Simulation summary

[DFT-HSE06] GaCrAg₂F₈ (Cmmm), neutral Ag vacancy defect, 24-atom cell, chemical potentials of the pure elements (remark: doubtful: it includes the strain energy of another functional's geometry): formation energy = 2.0 eV
[DFT-HSE06] TiMo3, (010) film, about 9 Å thick ({110} on the underlying cubic axes): calculated band gap = 0.0 eV
[SevenNet-l3i5 (machine-learned potential)] PdYAs (Pnma): volume = 20 Å³/atom
[SevenNet-0 (machine-learned potential)] HgZn₃V₁₂N₂ (I4mm): volume = 13 Å³/atom
[MACE-MPA-0 (machine-learned potential)] Sn₈PdAgNi₄ (C2/m): shear modulus (Hill average) = 34.52 GPa, Young's modulus (Hill average) = 90.70 GPa, highest zone-centre vibration of the computed cell = 194.6 cm⁻¹, energy of mixing from Ni2AgSn4 and Ni2PdSn4 in the R-3m structure = 3.441 meV/atom, Poisson's ratio (Hill average) = 0.314, longitudinal speed of sound in a polycrystal = 3.938 km/s
[DFT (LDA)] CuIr₂Sr₂Si₃ (Amm2) (remark: doubtful: it includes the strain energy of another functional's geometry): formation energy = -0.7 eV/atom
[r²SCAN+SOC] face-centered cubic Pd(311) surface, t_film = 10.5 Å: density of states within about 0.2 eV of the Fermi level = 2.008 states/eV per atom
[MVS] CaCr2HfO6 (R3), Sn substituting for Cr (site 1 of 2), 1 in 8: net spin moment of the cell = 4 μB, largest spin moment on one atom = 3.084 μB